First-principles data

Sr₂PdAu₂ in C2/m, No. 12
functional: r2SCAN meta-GGA
resistivity × MFP, worst axis: 37.8 ×10⁻¹⁶ Ω m²

LaAg₇Al₅ in Imm2, No. 44
functional: r2SCAN meta-GGA
resistivity × MFP, worst axis: 22.1 ×10⁻¹⁶ Ω m²

Ba₂Pd₆CuP in R3̄m, No. 166
functional: r2SCAN meta-GGA
resistivity × MFP, worst axis: 118 ×10⁻¹⁶ Ω m²

BaMgGe₂ in Pnma, No. 62
functional: r2SCAN meta-GGA
resistivity × MFP, worst axis: 119 ×10⁻¹⁶ Ω m²

Fe4Co3 in R-3m
functional: r2SCAN meta-GGA
resistivity × MFP, worst axis: 10.3 ×10⁻¹⁶ Ω m²
transport spin polarization: 72 %

Ca2RhC2 in P-3m1
functional: r2SCAN meta-GGA
resistivity × MFP, worst axis: 40.3 ×10⁻¹⁶ Ω m²

CeCo9Si4 in I4/mcm
functional: r2SCAN meta-GGA
resistivity × MFP, worst axis: 34.9 ×10⁻¹⁶ Ω m²
transport spin polarization: 98 %

Tl₂Cu₂CrSe₄ in C2/m, No. 12
functional: r2SCAN meta-GGA
resistivity × MFP, worst axis: 75.1 ×10⁻¹⁶ Ω m²
transport spin polarization: 16 %

La2Cu4AgGa3 in P-4m2
functional: r2SCAN meta-GGA
resistivity × MFP, worst axis: 24.9 ×10⁻¹⁶ Ω m²

Ta₂Nb₅Pt in I4/mmm, No. 139
functional: r2SCAN meta-GGA
resistivity × MFP, worst axis: 16.1 ×10⁻¹⁶ Ω m²

La₂Ir₃PtGe₄ in P4̄m2, No. 115
functional: r2SCAN meta-GGA
resistivity × MFP, worst axis: 73.6 ×10⁻¹⁶ Ω m²

Zr2Ni3In5 in Cmc21
functional: r2SCAN meta-GGA
resistivity × MFP, worst axis: 128 ×10⁻¹⁶ Ω m²

Zr₂PTe in P6₃/mmc, No. 194
functional: r2SCAN meta-GGA
resistivity × MFP, worst axis: 34.1 ×10⁻¹⁶ Ω m²

CaPdIn₃ in Pnma, No. 62
functional: r2SCAN meta-GGA
resistivity × MFP, worst axis: 45.3 ×10⁻¹⁶ Ω m²

AuSc7S5 in Cmcm
functional: r2SCAN meta-GGA
resistivity × MFP, worst axis: 35.8 ×10⁻¹⁶ Ω m²

La₅Pt₂O₁₂ in C2/m, No. 12
functional: r2SCAN meta-GGA
resistivity × MFP, worst axis: 653 ×10⁻¹⁶ Ω m²
transport spin polarization: -99 %